DFT results

When AsH$_3$ on the bare (001) surface of TiSi$_2$ in the C54 structure (associative (non-dissociative) adsorption at 0.64 nm⁻²) is calculated with rev-vdW-DF2 (remark: the thin slab distorts; the surface is metastable, as it has a lower form; at best metastable, as a reacted form is lower in r2SCAN+rVV10), the shortest As-Ti bond length between adsorbate and surface is 2.68 Å.